Calculated properties

When the strontium gold phosphide Sr2AuP in R-3m, rhombohedral is calculated with PBEsol, the bulk modulus is 35 GPa.
When BeS2SeZn2 in P3m1, trigonal is calculated with PBEsol, the bulk modulus is 78 GPa.
When intermetallic MgLu2Ag in Fm-3m, cubic is calculated with PET-OMat-S (machine-learned potential), the bulk modulus is 55 GPa.
When the mercury zinc selenide HgZn5Se6 in P3m1, trigonal is calculated with Stillinger-Weber (force field), the bulk modulus is 62 GPa.
When Na3YO3 in Pm-3m is calculated with PBEsol, the bulk modulus is 90 GPa.
We ran r2SCAN on B2InN2P in I-4m2, tetragonal and found that its bulk modulus is 191 GPa.
When BiGeSb3SiZn2 in P1, triclinic is calculated with PET-OMAD-S (machine-learned potential), the bulk modulus is 50 GPa.
When Ga4AlN4As in I-4m2 is calculated with PBEsol, the bulk modulus is 149 GPa.